Computed values

* ZrPtPd2 (space group P4/mmm): r²SCAN DOS within ~0.4 eV of E_F 0.473 states/eV per atom
* (11-20) trigonal TlCdCrCl6 surface (space group P312), 13.0 Å film: r²SCAN largest local magnetic moment (spin contribution) 2.818 Bohr magnetons
* Ba3LaAg4 (space group P4/mmm), neutral La interstitial, 32-atom cell: HSE06 DOS within ~0.4 eV of E_F 0.700 states/eV per atom
* tetragonal KBrF4 (potassium tetrafluorobromate(III)) (space group I4/mcm), Cl substitutional on F, 1 in 16: HSE06 calculated largest E_g near the Fermi energy 4.809 eV, calculated HOMO-LUMO gap 4.809 eV
* (100) tetragonal BaPd2Sn2 surface (space group P4/nmm), 4.7 Å film: HISS+SOC DOS within ~0.2 eV of E_F 0.498 states/eV per atom
* (101) tetragonal Rb2TeBr4I2 surface (space group I4/m), 6.4 Å film: HSE06 ionization potential (IP) 6.58 eV
* (100) tetragonal VPtGa surface (space group I4mm), 9.7 Å film: r²SCAN WF 4.32 eV
* AuCu2Sn4, (0001) film, about 9 Å thick (on the ordered crystal's own axes), with In for the outermost Sn: LDA+SOC calculated E_g 0.00 eV